First-principles data

MgV2Cl6 (No. 12), two-dimensional crystal, 1-layer by DFT-LDA (remark: not the ground state) -> net magnetic moment μ 0.67 μ_B/atom
CoVO4 (Cmcm), (110) surface, 13.5 Å film by r2SCAN+rVV10 (remark: doubtful: the run may have ended in a false, metastable or unconverged electronic or spin state) -> net magnetic moment μ 0.55 μ_B/atom
RhNi3 (No. 139) by DFT (PBEsol) -> net magnetic moment μ 0.67 μ_B/atom
CuB2C8N8 (copper(II) tetracyanoborate) (No. 12), two-dimensional crystal, 2 monolayers by r2SCAN+D3(BJ)-ATM -> net magnetic moment μ 0.05 μ_B/atom
orthorhombic CuGeO3 (Pmma), sheet, 1 layer by rVV10+SOC (remark: not the ground state; doubtful) -> net magnetic moment μ 0.00 μ_B/atom
Hf8FeCoZn2 (I4/mmm) by hybrid DFT (HSE06) -> net magnetic moment μ 0.13 μ_B/atom
Mg2Ga2AlVS6Se2 (No. 8) by AM05 -> net magnetic moment μ 0.14 μ_B/atom
(0 0 1)-oriented Ni2PtF8 surface (No. 12), d_slab = 8.3 Å by GAM (remark: not the ground state) -> net magnetic moment μ 0.36 μ_B/atom
(1 0 0)-oriented MnAu3 surface (No. 139), d_slab = 8.0 Å by hybrid DFT (HSE06) -> net magnetic moment μ 1.18 μ_B/atom
Na2Li2IrO4 (C2/m) by hybrid DFT (HSE06) -> net magnetic moment μ 0.11 μ_B/atom
RuCo4Rh4 (No. 8) by TM -> net magnetic moment μ 0.69 μ_B/atom
(0001)-oriented La3Co3Bi surface (No. 176), d_slab = 10.6 Å by hybrid DFT (HSE06) -> net magnetic moment μ 0.43 μ_B/atom
(1 0 0)-oriented ZrVSe4 surface (No. 4), d_slab = 11.1 Å by HSEsol -> net magnetic moment μ 0.18 μ_B/atom
(1 1 0)-oriented CoNiZn2 surface (No. 225), d_slab = 4.0 Å by BEEF-vdW -> net magnetic moment μ 0.27 μ_B/atom
(1 1 0)-oriented FeCr2Se4 surface (No. 12), d_slab = 10.2 Å by hybrid DFT (HSE06) -> net magnetic moment μ 1.43 μ_B/atom
Re4FeSi3 (No. 140) by r2SCAN+SOC -> net magnetic moment μ 0.26 μ_B/atom